Calculated properties

crystal, symmetry, system, theory, result
rutile VO2, P42/mnm, "(100) surface, 9.1 Å film", PBEsol, γ_surf 0.72 J/m^2
hexagonal ordered Pd2Ge0.5Si0.5, P-6, "Ga atom occupying a Ge lattice site (GaGe) (site 3 of 3), 1 of 6 replaced", PBE, a 6.653 Å; c-axis length 7.003 Å; mean dopant-site bond length (CN = 9) 2.627 Å; relative change in mean atomic volume 0.049 %